Simulation summary

- R-3m Ba3Nb2O8(0001) on Pmc21 InGaN2(100) [wurtzite (11-20)]: r2SCAN+rVV10 ideal work of separation 0.77 J/m², shortest interfacial contact distance 2.21 Å, interface dipole -2.44 eV
- WN (0001) (P-6m2) on GaP (111)B (F-43m): r2SCAN+rVV10 with HSE06 band edges (remark: this method failed a lab check: a barrier's change between two metals on one substrate) φBn 0.77 eV, φBp 1.45 eV
- VTc (111) (Pm-3m) on GeS (100) (Pnma): r2SCAN+rVV10 with HSE06 band edges (remark: this method failed a lab check: a barrier's change between two metals on one substrate) φBn 0.99 eV, φBp 0.70 eV
- a-Si0.7Sc0.3O1.85/Si interface: dielectric-dependent PBE0 (remark: a learned potential made the glass; this method failed its lab check) calculated dielectric film band gap (Eg) 8.255 eV